Si vacancy near the interface of SiO2 on 4H-SiC(11-20), in 4H-SiC, 3.8 Å from interface 2, site coordinated by 4 C by HSE06 (remark: one site in one model; the defect moves or rebonds away from this site; this method missed its lab check) -> Fermi contact term of the C-13 hyperfine interaction on the highest-spin-density atom, charge state 0 62.8 MHz